First-principles data

RPBE run on Y/Pt(111) (single adatom) (remark: the same calculation in r2SCAN+rVV10 missed its lab check on metal adatoms) finished: adsorption energy from the free atom (negative if bound) = -6.560 eV
DFT-PBEsol run on Mn/Ir(110) (single adatom) (remark: the same calculation in r2SCAN+rVV10 missed its lab check on metal adatoms) finished: adsorption energy from the free atom (negative if bound) = -5.051 eV
DFT-PBEsol run on isolated Ag adatom on monolayer WS₂ under 3% biaxial tensile strain (remark: the same calculation in r2SCAN+rVV10 missed its lab check on metal adatoms) finished: adsorption energy from the free atom (negative if bound) = -0.693 eV
RPBE run on a single Nb adatom on Ta(110) (remark: the same calculation in r2SCAN+rVV10 missed its lab check on metal adatoms; functionals disagree on its spin) finished: adsorption energy from the free atom (negative if bound) = -5.470 eV
rev-vdW-DF2 run on isolated Ni adatom on monolayer WSe₂ under 3% biaxial tensile strain (remark: the same calculation in r2SCAN+rVV10 missed its lab check on metal adatoms; the adatom is metastable, as it's lower once it enters or rearranges the surface; the program warned about an electronic state) finished: adsorption energy from the free atom (negative if bound) = -2.940 eV
r²SCAN+rVV10 run on Nb/Mo(100) (single adatom) (remark: this method missed its lab check on metal adatoms; the slab's magnetism may be an artefact) finished: adsorption energy from the free atom (negative if bound) = -6.787 eV
r²SCAN+rVV10 run on a single Ta adatom on monolayer h-BN under 3% of biaxial tension (remark: this method missed its lab check on metal adatoms) finished: adsorption energy from the free atom (negative if bound) = -1.014 eV
HSE06+D3(BJ)//r²SCAN+rVV10 run on lone Si adatom on the H-terminated diamond(111) surface, one H per top-layer C atom (remark: not checked against measurements) finished: adsorption energy from the free atom (negative if bound) = -0.554 eV
r²SCAN+rVV10 run on Mg/Ti(0001) (single adatom) (remark: this method missed its lab check on metal adatoms) finished: adsorption energy from the free atom (negative if bound) = -2.141 eV
HSE06+D3(BJ)//r²SCAN+rVV10 run on isolated Na adatom on Cl-terminated Si(100)-(2×1) (one Cl per dimer atom) (remark: the same calculation in r2SCAN+rVV10 missed its lab check on metal adatoms; may depend on the cell and k-mesh) finished: adsorption energy from the free atom (negative if bound) = -2.442 eV
DFT-PBEsol run on Y/W(100) (single adatom) (remark: the same calculation in r2SCAN+rVV10 missed its lab check on metal adatoms) finished: adsorption energy from the free atom (negative if bound) = -5.830 eV
r²SCAN+rVV10 run on single Al atom adsorbed on monolayer 1T-PtS₂ (remark: this method missed its lab check on metal adatoms; the adatom is metastable, as it's lower once it enters or rearranges the surface) finished: adsorption energy from the free atom (negative if bound) = -2.380 eV
DFT-PBEsol run on Au/Rh(100) (single adatom) (remark: the same calculation in r2SCAN+rVV10 missed its lab check on metal adatoms) finished: adsorption energy from the free atom (negative if bound) = -3.852 eV
HSE06+D3(BJ)//r²SCAN+rVV10 run on single N adatom on 1L-MoSe₂ (remark: not checked against measurements; the adatom is metastable, as it's lower once it enters or rearranges the surface) finished: adsorption energy from the free atom (negative if bound) = -1.804 eV
DFT-PBEsol run on Zr/Cu(100) (single adatom) (remark: the same calculation in r2SCAN+rVV10 missed its lab check on metal adatoms) finished: adsorption energy from the free atom (negative if bound) = -5.120 eV
DFT-PBEsol run on one Au adatom on strained Ru(0001) (ε_xx = ε_yy = +3%) (remark: the same calculation in r2SCAN+rVV10 missed its lab check on metal adatoms) finished: adsorption energy from the free atom (negative if bound) = -3.750 eV